- HfS2Cl2, Te_Cl in a sheet, 1-in-12 replacement: PBEsol VBM depth below vacuum 5.78 eV
- Ga2S2Te in I41md, Sn substituting for Te, 1 in 6: LDA (remark: doubtful: it includes the strain energy of another functional's geometry) substitution energy E_sub 1.77 eV
- Co3Ge4 in C2/m, no. 12: SevenNet-0 (machine-learned potential) mean atomic volume 14.3 Å^3/atom
- GeBiSbTe4 in C2/m: rev-vdW-DF2 formation energy per atom -0.15 eV per atom
- La2PdCu3Sn4 in C222, no. 21, Ge_Sn (site 2 of 3), 1-in-12 replacement: optB88-vdW (remark: doubtful: it includes the strain energy of another functional's geometry) substitution energy E_sub -0.12 eV
- AuAsO4 in C2/c, no. 15: PBEsol+D3(BJ) (remark: doubtful: it includes the strain energy of another functional's geometry) formation energy per atom -0.64 eV per atom
- Sc6AgTe2 in P-62m, no. 189: PET-OMat-S (machine-learned potential) (remark: without LO-TO splitting) highest-frequency Γ mode without LO–TO splitting 218 cm-1
- (010) Mg2YNi surface in Cmcm, no. 63, 9.9 Å thick film: r2SCAN specific surface energy 0.96 J/m²